Computed values

formula  symmetry  case  method  remark  result
AlGa2In2Sb5  I-4m2, no. 119  (100) slab, 8.9-Å-thick slab  r2SCAN meta-GGA  -  theoretical electronic band gap 0.85 eV
Ga3AlIn2As4Sb2  P1, no. 1  -  PET-OMAD-S (machine-learned potential)  -  G_VRH 28.49 GPa; Hill-averaged Young's modulus 72.85 GPa; highest zone-center phonon frequency of the computed cell 331.8 cm⁻¹; InAl2As2Sb–InGa2As2Sb mixing energy (Cm endmembers as reference) -2.094 meV per atom; Hill-averaged Poisson ratio 0.278; empirical Vickers hardness estimate 4.303 GPa
Zn2Hg2CdSe5  R3m, no. 160  (11-20) slab, 6.3-Å-thick slab  HISS  -  theoretical Eg^dir 2.352 eV
Rh6Ta7  R-3m, no. 166  -  PET-MAD-S 1.6 (machine-learned potential)  -  stiffness matrix element C44 87.18 GPa; Hill-averaged Poisson ratio 0.300; polycrystalline longitudinal elastic wave velocity vl 5.117 km/s; vt (polycrystal) 2.734 km/s; Debye temperature derived from elastic moduli 360.4 K
Al3Zn  C2/m, no. 12  (010) slab, 5.6-Å-thick slab  DFT (PBEsol)  -  electronic density of states near the Fermi level (within about 0.2 eV) 0.463 states/eV per atom
Sn2AuSb  R-3m, no. 166  -  r2SCAN meta-GGA  -  electronic density of states near the Fermi level (within about 0.2 eV) 0.388 states/eV per atom; average band velocity magnitude at EF 10.46 10⁵ m/s
KCuS  Pnma  Ni substituting for Cu, 1 in 8  RS-DDH  -  theoretical largest spacing between adjacent energy levels near the Fermi level 3.549 eV; theoretical energy of the lowest unoccupied state relative to the highest occupied state 3.549 eV; M_tot per cell 1 μB; highest spin moment of any atom 0.960 μB
CsGeBiBr6  P312, no. 149  (11-20) slab, 3.6-Å-thick slab  HSE06 hybrid DFT  -  theoretical Eg^dir 3.299 eV
SnZnAsSb  Cc, no. 9  (010) slab, 8.6-Å-thick slab  r2SCAN meta-GGA  -  surface energy per unit area 0.57 J/m²
FeSb2Se4  P-1, no. 2  Br atom occupying a Se lattice site (site 2 of 4), 1 out of 16  PET-OMat-S (machine-learned potential)  not the ground state; doubtful: the cells may differ in a second way, such as a distortion that only some of them made, so their differences needn't come from the stated change  substitutional energy -0.81 eV
Mo  Im-3m  Ag substituting for Mo, 1 in 32  r2SCAN meta-GGA  -  electronic density of states near the Fermi level (within about 0.4 eV) 0.617 states/eV per atom
TiGeTe6  C2/m  sheet, 2 layers  r²SCAN+D3(BJ)  -  hole conductivity effective mass (directional harmonic mean) 0.163 m_0
Mo2TaZrS8  P-6m2, no. 187  Se atom occupying a S lattice site (site 1 of 4), 1 out of 32  rev-vdW-DF2  -  electronic density of states near the Fermi level (within about 0.4 eV) 0.293 states/eV per atom
V4ZrHf  F-43m, no. 216  Ti atom occupying a Hf lattice site, 1 out of 4  DFT-LDA  -  electronic density of states near the Fermi level (within about 0.4 eV) 1.882 states/eV per atom
delta-Ni2Al3  -  Fe atom occupying an Al lattice site (11-fold site), 1 out of 18  v2-sregTM  -  electronic density of states near the Fermi level (within about 0.4 eV) 0.354 states/eV per atom; electron spin polarization in an energy window around EF -6.61 %; M_tot per cell 3.45 μB; highest spin moment of any atom 2.914 μB
PdIrRu  P3m1, no. 156  (11-20) slab, 8.1-Å-thick slab  HSE06 hybrid DFT  -  theoretical electronic band gap 0.00 eV
Zn3Cu2Au4  C2/m, no. 12  -  vdW-DF3-opt1  doubtful: it includes the strain energy of another functional's geometry  ΔHf -0.14 eV per atom
KLiCu2Br4  I222  (001) surface, 4.2 Å film  r2SCAN meta-GGA  -  theoretical Eg^dir 3.129 eV
Ba2GeBi5  I4mm  neutral Ge-on-Bi antisite (5-fold site), 32-atom cell  HSE06 hybrid DFT  doubtful: the cells may differ in a second way, such as a distortion that only some of them made, so their differences needn't come from the stated change  electronic density of states near the Fermi level (within about 0.4 eV) 0.408 states/eV per atom
WSTe  -  neutral W-on-Te antisite in a sheet, 48-atom cell  EV93  -  M_tot per cell 2 μB; highest spin moment of any atom 1.223 μB
Al4In2AsSb5  P1, no. 1  neutral vacancy on the Al sublattice (site 1 of 4), 24-atom supercell, referenced to the pure elements  PBEsol+D3  doubtful: it includes the strain energy of another functional's geometry  formation enthalpy 2.81 eV
Ga8Mg3Sr3  C2/m, no. 12  Sn atom occupying a Ga lattice site (5-fold site), 1 out of 16  SG4  -  electronic density of states near the Fermi level (within about 0.4 eV) 0.338 states/eV per atom
Sn3Ir2  C2/c, no. 15  -  HSE06 hybrid DFT  -  theoretical electronic band gap 0.00 eV
Ru2MnTa3  -  (110) surface slab, roughly 9 Å in thickness, outermost Mn sites occupied by Ti  DFT (PBEsol)  -  mean nearest-neighbour distance 2.630 angstrom; vertical height h between the lowest and highest atoms 6.875 angstrom; minimum distance d_min from a substitution site to any atom in the rest of the slab 2.762 angstrom
RhLaSb2  P4/nmm, no. 129  -  r2SCAN meta-GGA  -  electronic density of states near the Fermi level (within about 0.2 eV) 0.734 states/eV per atom
PtSbSe  P2_13, no. 198  (001) slab, 6.3-Å-thick slab  DFT (PBEsol)  -  work function φ 4.71 eV
AlMoNb2C2  P3m1, no. 156  neutral Mo on the Al site (next to 6 Al, 3 Mo and 3 Nb), calculated in a cell of 48 atoms  r²SCAN+SOC  -  electronic density of states near the Fermi level (within about 0.4 eV) 0.410 states/eV per atom
cubic tin dioxide  Pa-3, no. 205  Ir atom occupying a Sn lattice site, 1 out of 8  HSE06 hybrid DFT  -  theoretical energy of the lowest unoccupied state relative to the highest occupied state 1.457 eV; M_tot per cell 1 μB; highest spin moment of any atom 0.732 μB
B6As5Sb  Pm, no. 6  neutral vacancy on the As sublattice (site 4 of 5), calculated in a cell of 48 atoms  TASK  -  M_tot per cell 1.018 μB; highest spin moment of any atom 0.254 μB
TiNbGe2Si2  C2  (100) surface, 4.3 Å film  DFT (PBEsol)  -  surface energy per unit area 1.68 J/m²
Cu4Tl3NaTe2O12  C2/m, no. 12  Ag atom occupying a Cu lattice site, 1 out of 8  PET-OMat-S (machine-learned potential)  not the ground state  substitutional energy 1.17 eV
ZrRb2Cl4Br2  C2/m, no. 12  (010) slab, 14.5-Å-thick slab  HSEsol  -  EA 3.35 eV